DFT results

bare Pd(111), ordered monolayer of the carboxylic acid C7H6O2 (R-COOH → RCOO* + ½ H2, R = phenyl), 4.36 molecules per nm², 2 per cell by optB88-vdW on rev-vdW-DF2 geometries (remark: not checked against measurements; r2SCAN+rVV10's magnetism here may be an artefact) -> ΔE_rxn per molecule (vs uncoated surface + gas, negative if favourable) -0.82 eV
hexafluoroacetylacetone (enol) adsorbed on aminated monoclinic HfO2(001), with 3.8 bridging NH2 and 3.8 bridging OH per nm², coverage 0.95 per nm², reacted: split into C5HO2F6 (on Hf) and H (on O), 1 O-H bond opened by rev-vdW-DF2//r2SCAN+rVV10 (remark: not checked against measurements; the surface is metastable, as it has a lower form; other products may be lower) -> reactive adsorption energy from the gas (negative if exothermic) -1.19 eV